PET-OMat-S (machine-learned potential) predicts that triclinic SnGeSi<sub>4</sub> (space group P-1, triclinic) has a ΔE<sub>f</sub> of 0.06 eV atom⁻¹.
DFT-r2SCAN gives rhombohedral Au<sub>3</sub>AsS<sub>3</sub> (space group R3c, rhombohedral) (remark: doubtful: it includes the strain energy of another functional's geometry) a ΔE<sub>f</sub> of -0.10 eV atom⁻¹.
SevenNet-l3i5 (machine-learned potential) gives cubic NaAgO (space group F-43m, cubic) a ΔE<sub>f</sub> of -0.53 eV atom⁻¹.
DFT-r2SCAN gives NaLiTa2O6 (space group R3) a ΔE<sub>f</sub> of -2.94 eV atom⁻¹.
DFT-PBE predicts that monoclinic MgZnCdO<sub>3</sub> (space group Cm, monoclinic) (remark: doubtful: it includes the strain energy of another functional's geometry) has a ΔE<sub>f</sub> of -1.59 eV atom⁻¹.
DFT-PBE predicts that NiCuZn2 (space group P4/mmm) has a ΔE<sub>f</sub> of -0.16 eV atom⁻¹.
DFT-PBE gives orthorhombic ordered Hf<sub>0.5</sub>Zr<sub>0.5</sub>Si (space group Pmc2<sub>1</sub>, orthorhombic) (remark: doubtful: it includes the strain energy of another functional's geometry) a ΔE<sub>f</sub> of -0.88 eV atom⁻¹.
PBE+D3(BJ) gives monoclinic VSnS<sub>2</sub>Se<sub>2</sub> (space group Pm, monoclinic) a ΔE<sub>f</sub> of -0.54 eV atom⁻¹.
DFT-PBEsol gives orthorhombic ordered Ga<sub>0.25</sub>Al<sub>0.75</sub>Sb<sub>0.25</sub>As<sub>0.75</sub> (space group Amm2, orthorhombic) a ΔE<sub>f</sub> of -0.29 eV atom⁻¹.
MACE-MPA-0 (machine-learned potential) predicts that orthorhombic ScVAl<sub>2</sub> (space group Pmmm, orthorhombic) has a ΔE<sub>f</sub> of -0.25 eV atom⁻¹.
DFT (LDA) gives an isolated sheet of rhombohedral GeSb<sub>2</sub>Se<sub>2</sub>Te<sub>2</sub> (space group R3m, rhombohedral) (1 layer) (remark: doubtful: it includes the strain energy of another functional's geometry) a ΔE<sub>f</sub> of -0.09 eV atom⁻¹.
revTPSS predicts that rhombohedral Ni<sub>8</sub>TiGeSi<sub>6</sub> (space group R3, rhombohedral) (remark: doubtful: it includes the strain energy of another functional's geometry) has a ΔE<sub>f</sub> of -0.52 eV atom⁻¹.
PBE+D3(BJ) predicts that monoclinic ordered GaTe<sub>0.5</sub>Se<sub>0.5</sub> (space group Cm, monoclinic) has a ΔE<sub>f</sub> of -0.43 eV atom⁻¹.
SCAN predicts that cubic Cs<sub>2</sub>SeBr<sub>6</sub> (space group Fm-3m, cubic) (remark: doubtful: it includes the strain energy of another functional's geometry) has a ΔE<sub>f</sub> of -1.23 eV atom⁻¹.
revPBE gives an isolated sheet of AlB<sub>3</sub>N<sub>4</sub> a ΔE<sub>f</sub> of -0.95 eV atom⁻¹.
DFT-PBE gives triclinic SiGe<sub>2</sub>N<sub>4</sub> (space group P1, triclinic) (remark: doubtful: it includes the strain energy of another functional's geometry) a ΔE<sub>f</sub> of -0.39 eV atom⁻¹.